| formula | symmetry | case | functional | remark | result |
|---|---|---|---|---|---|
| low-density amorphous InGaZnO$_4$ (4.75 g/cm³) | - | O atom (bonded to 1 Ga and 2 Zn; 3.82 Å from the defect) at interstitial H (charge -1; as a hydroxyl; nearest metals Zn at 2.6 Å, Zn at 2.7 Å, In at 3.0 Å, Ga at 3.5 Å and In at 3.8 Å) | HSE06 on r²SCAN geometries | such values missed their lab check; a learned potential made the glass; the structure isn't a minimum in HSE06; metals trap two of the electrons, and in HSE06 such forms are almost never as stable as charge +1; includes a lasting rearrangement of the glass | ¹⁷O C_Q 5.82 MHz |
| ScF$_3$(100) (5-fold-coordinated site) | - | reaction Sc(CH3COO)* + F* + CH3COOH(g) → Sc(CH3COO)2* + HF(g) at a top Sc atom (originally bonded to 5 F), 1.62 nm² supercell | r²SCAN+rVV10 | not checked against measurements; a state may be metastable; includes a rearrangement of the surface | reaction energy of the ligand's uptake -0.23 eV |
| SiOₓ glass (x = 1.75, simulated as Si$_{40}$O$_{70}$) | - | one triplet O2 molecule, at one cell's bottleneck, in a ring of 7 Si and 6 O atoms, centred 2.16 Å from the nearest atom of the undisturbed glass, closest contact O to O 2.48 Å | PBE0-D3(BJ) on r²SCAN+rVV10 geometries | not checked against measurements; the glass is a bond-switching model; the search can miss sites where the gas takes an electron or reacts | activation energy for permeation, from the gas phase to the top of the easiest path through the glass 0.94 eV; activation energy for diffusion, from the most stable site to the top of the easiest path through the glass 1.19 eV |
| diamond (C) | - | pair made of the vacancy and substitutional Mg, charge -1, spin 3/2, about C2h symmetry, nucleus: C with 4 C at 1.49 to 1.55 Å, 1.49 Å from the atom with the most spin, mean of 4 alike | r²SCAN on HSE06 geometries | the ground state is unsure | spin-up minus spin-down electron count in the atom's Voronoi cell -0.006 electrons |
| α-quartz SiO2(0001) with 9.7 geminal silanols per nm² | - | etch step (*O)SiF3 + H(g) → *O• + SiHF3(g) (H• breaking the last Si-O back bond, from the Si side; once the site has reacted with 1 HF), 1.44 nm² cell | r²SCAN+rVV10 | not checked against measurements | binding energy of the reactant to the surface (negative if bound) -0.06 eV; ΣE(isolated products) − ΣE(isolated reactants) 2.08 eV; ΔE (separated reactants → adsorbed products) 1.62 eV; E$_{des}$ of the gaseous product 0.46 eV |
| A-type La$_2$O$_3$ | - | pair made of an O vacancy and Al incorporated on the La sublattice, charge +1, spin 1/2, on the O site with 6 La at a mean 2.73 Å, about Cs symmetry, nucleus: La with 6 O at 2.32 to 2.70 Å, 4.15 Å from the atom with the most spin, mean of 2 alike | PBEsol on HSE06 geometries | the isotropic part lacks core polarization | isotropic hyperfine constant a$_{iso}$ of ¹³⁹La 132 MHz; ¹³⁹La dipolar hyperfine term A$_{dip}$ (A∥ = A$_{iso}$ + 2A_dip) 15.8 MHz |
| aqueous germanium–germanium bond oxidation in the Ge(GeH$_3$)$_2$(OH)–GeH$_3$ cluster model of Ge with peracetic acid as the oxidant | - | oxidation in a single elementary step, 1 molar etchant, 3 more waters included explicitly | ωB97M-V/C-PCM//B3LYP-D4 | this method missed its lab check; ωB97M-V's barriers for Ge and SiGe are far above those from measured etch rates | decadic logarithm of the Eyring–Polanyi rate per bond in s⁻¹ at 25 °C with etchant at 1 mol dm⁻³ -8.9 |
| otherwise adsorbate-free InSb(110) surface | - | reaction PH3(g) + CH3* → PH2* + CH4(g) (exchange with a surface group; the molecule's H atom bonds to the surface group's C atom, and the rest of the molecule stays on the surface) at a surface In atom, neighbouring Sb atom carrying H, lateral cell area 1.80 nm² | ωB97M-V//r²SCAN+rVV10 | not checked against measurements | E$_a$ from the adsorbed state 1.40 eV; ΔE$_{TS}$ with reactants at infinite separation as reference 0.70 eV; E$_a$,rev (from adsorbed products) 1.56 eV |
| [Cd(SO$_4$)(OH)(H$_2$O)$_3$]⁻(aq) | - | distorted trigonal bipyramidal, singlet, ligand bound by 1 sulfuryl O; ligand, in any protonation state: sulfate | ωB97M-V/SMD//B3LYP-D4 with no outer waters | - | WBO(Cd–O, ligand sulfuryl) 0.11; WBI(Cd–OH) 0.28; lowest Wiberg index between cadmium and an aqua ligand 0.08; maximum cadmium–water bond order (Wiberg) 0.11 |
| reactant complex of the gas-phase protolysis Pt(CH3)CpF2 + HF → PtCpF3 + CH4 | - | spin multiplicity 1 | ωB97X-D3(BJ) | - | entropy relative to the separated reactants at 298 K and 1 bar -129.2 J/(mol K); r_F–H (extra reactant–reactant bond) 1.49 Å; MBO(F–H) for the additional bond between reactants 1 and 2 0.16; sum of Hirshfeld charges on the atoms of the first reactant 0.16 e |
| Ru(0001)/ZrO$_2$(100)/Ru(0001) heterostructure in short circuit with ZrO$_2$ in the P42/nmc phase | - | 8 cation planes thick, clamped to the polar phase's lattice, pseudocubic indices, fourfold axis in the plane along the polar phase's long axis, hcp Ru strained to fit the film, abrupt single-domain model | r²SCAN+rVV10 | not checked against measurements; the electrode is strained by up to 5.5%; the film's middle turned polar | magnitude of the normal component of the electric field within the film 1.3 MV/cm |
| AlInP$_2$ | P-4m2 | Ir incorporated on the In sublattice | r2SCAN meta-GGA | the spin is unsure | number of unpaired electrons per defect of charge +2 0.0; number of unpaired electrons per defect of charge +1 1; Ir site-projected magnetic moment inside the PAW augmentation sphere, defect charge +1 0.40 μB |
| 2H-MoSe$_2$ | P6$_3$/mmc | I incorporated on the Se sublattice | r²SCAN+rVV10 with HSE06 band edges | not converged with the cell's size; this method missed its lab check on levels | ZPL (h⁺ capture at q = 0) 1.06 eV; reorganization energy for hole capture by the q = 0 defect 0.05 eV; FWHM at 300 K of the luminescence from hole capture by a centre of charge 0 0.12 eV |
| protolytic elimination of CH$_4$ from AlH(CH$_3$)$_2$ + CH$_3$CH$_2$OH to form AlH(CH$_3$CH$_2$O)(CH$_3$) in the gas phase | - | - | transition-state theory with Eckart tunneling on PBE0-D3(BJ)//ωB97X-D3(BJ) | the same calculation in ωB97M-V missed its lab check on rates; overstated, as the saddle lies below the reactants | log10 of the bimolecular rate constant in cm³/(molecule·s) at 100 °C (high-pressure limit) -11.2; log10 of the bimolecular rate constant in cm³/(molecule·s) at 200 °C (high-pressure limit) -11.9; log10 of the bimolecular rate constant in cm³/(molecule·s) at 300 °C (high-pressure limit) -12.4; log10 of the bimolecular rate constant in cm³/(molecule·s) at 400 °C (high-pressure limit) -12.7 |
| elementary step AlHF$_2$* + * → AlF$_2$* + H* on NiAl(100) with Al termination | - | - | optB88-vdW//rev-vdW-DF2 | the same calculation in rev-vdW-DF2 missed its lab check | barrier height from the adsorbed reactant to the transition state 0.39 eV; saddle-point energy with respect to the gaseous reactant -2.18 eV |
| In replacing Hf near the interface of an amorphous HfO$_2$ layer on amorphous In$_3$GaZn$_2$O$_8$ | - | at a depth of 1.2 Å in amorphous HfO$_2$ from interface 2, 6-fold coordinated by O | HSE06 hybrid DFT | one site in one model; a metastable level; involves a charge at which the stack's own anions bond to each other; this method missed its lab check; includes rebonding | configuration coordinate displacement ΔQ for the +1/0 transition 5.2 amu^½ Å |